{"compound": "AlRu2Ta", "space_group": "P4/mmm", "system": "Pt incorporated on the Ru sublattice, site fraction 1/16", "method": "PET-MAD-S 1.6 (machine-learned potential)", "substitution energy E_sub [eV]": 0.1}
{"compound": "Pb3C2Ge(11-20) surface", "space_group": "P3m1", "system": "3.9-Å-thick slab", "method": "r²SCAN", "average distance from each atom to its closest neighbor [Å]": 2.135, "slab thickness d between the centres of the outermost atoms [Å]": 4.050, "shortest nearest-neighbor distance [Å]": 1.809}
{"compound": "stishovite (SiO2)", "system": "(100) slab, 10.5-Å-thick slab", "method": "AM05", "CBM depth below vacuum [eV]": 4.0, "lab value": "SiO2 (amorphous): electron affinity = 0.9 eV (300 K, approximate)"}
{"compound": "W2MoSi6", "space_group": "C222", "system": "(001) surface, 6.6 Å film", "method": "r²SCAN", "work function φ [eV]": 4.2}
{"compound": "PbSiGe2(11-20) surface", "space_group": "R3m", "system": "4.2-Å-thick slab", "method": "PBE", "CBM depth below vacuum [eV]": 4.1}
{"compound": "CaF2", "system": "(010) film, about 8 Å thick, with Cl for the outermost F", "method": "PBE", "CBM depth below vacuum [eV]": 3.4}
{"compound": "B2CTe", "space_group": "R3m", "method": "r2SCAN+rVV10+SOC", "remark": "doubtful: it includes the strain energy of another functional's geometry", "enthalpy of formation [eV atom⁻¹]": 0.8}
{"compound": "MoSi3C4", "space_group": "Cm", "system": "neutral Si vacancy defect (site 3 of 6), periodic cell with 32 atoms", "method": "LDA", "mean density of states in a window of roughly ±0.4 eV centred on EF [states/eV per atom]": 0.341}
{"compound": "Te2GeO6", "space_group": "P21/c", "system": "(010) surface, 10.3 Å film", "method": "PBEsol", "theoretical smallest direct gap [eV]": 2.578}
{"compound": "AgCuAl2O4", "space_group": "P-6m2", "system": "neutral Ag vacancy, 32-atom cell", "method": "r²SCAN", "theoretical width of the largest electronic gap close to EF [eV]": 2.245, "theoretical occupied-unoccupied gap [eV]": 0.000}
{"compound": "ordered In0.5Ga0.25Sc0.125Al0.125N", "space_group": "C2", "method": "LDA", "remark": "doubtful: it includes the strain energy of another functional's geometry", "mixing energy relative to In2GaAlN4 and In2GaScN4 in the I-4 structure [meV atom⁻¹]": 9.207}
{"compound": "4H-Ag(0001) surface", "system": "4.7-Å-thick slab", "method": "LDA", "remark": "doubtful: the k-mesh, or the interpolation on it, may be too coarse", "work function φ [eV]": 4.8, "lab value": "Ag (phase not stated): work function = 4.64 eV (one particular crystal face)"}
{"compound": "ordered Si0.5Ge0.5", "space_group": "Ama2", "system": "neutral Ge vacancy defect (next to 1 Ge and 3 Si), supercell of 32 atoms, under germanium-rich conditions", "method": "rSCAN", "remark": "doubtful: it includes the strain energy of another functional's geometry", "formation energy E_f [eV]": 3.0}
{"compound": "CoCl2", "system": "sheet", "method": "PBEsol", "remark": "doubtful: the gap is so narrow that the bands may be crossed or inverted", "theoretical E_gap [eV]": 0.1}
{"compound": "In5P4As", "space_group": "Cm", "system": "neutral In vacancy (site 3 of 5), 30-atom cell", "method": "PBE", "remark": "doubtful: the moment doesn't fit the electron count, so bands are partly filled on this k-mesh", "total spin magnetic moment of the cell [μB]": 1.305, "maximum atom-resolved spin moment [μB]": 0.227}
{"compound": "ordered NiGe0.5Si0.5(110) surface", "space_group": "Pmm2", "system": "9.0-Å-thick slab", "method": "PW91", "remark": "doubtful: it includes the strain energy of another functional's geometry", "surface energy [J/m²]": 0.6}
{"compound": "trigonal BaSi2", "space_group": "P-3m1", "system": "(11-20) surface, 10.1 Å film", "method": "PBEsol", "work function φ [eV]": 3.1}
{"compound": "SnTiPbSrO6", "space_group": "F-43m", "method": "MACE-MPA-0 (machine-learned potential)", "enthalpy of formation [eV atom⁻¹]": -2.4}
{"compound": "PtRh", "space_group": "R-3m", "system": "Ni incorporated on the Pt sublattice, 25% Ni doping", "method": "PBEsol", "remark": "doubtful", "total spin magnetic moment of the cell [μB]": 1.829}
{"compound": "ordered Hf0.25Zr0.25Ti0.5O2", "space_group": "I-4", "system": "neutral O vacancy defect (site 1 of 2), 24-atom supercell, elemental reference states", "method": "WC", "remark": "doubtful: it includes the strain energy of another functional's geometry", "formation energy E_f [eV]": 5.9}
{"compound": "rutile GeO2", "space_group": "P4_2/mnm", "system": "neutral interstitial Li atom, supercell of 24 atoms, under oxygen-rich conditions", "method": "PBEsol", "formation energy E_f [eV]": 0.4}
{"compound": "Ta2NbC3", "space_group": "I4/mmm", "method": "PET-OMat-S (machine-learned potential)", "enthalpy of formation [eV atom⁻¹]": -0.6}
{"compound": "Rb2SbCl6", "system": "film, in (111) orientation,, approximately 12 Å thick, with Na on the outermost Rb sites", "method": "PBEsol", "average distance from each atom to its closest neighbor [Å]": 2.654, "thickness between the outermost atoms [Å]": 8.663, "minimum distance d_min from a substitution site to any atom in the rest of the slab [Å]": 2.785}
{"compound": "Al3LuO6", "space_group": "R3", "system": "In incorporated on the Lu sublattice, site fraction 1/4", "method": "mBJ", "theoretical width of the largest electronic gap close to EF [eV]": 6.230, "theoretical occupied-unoccupied gap [eV]": 6.230}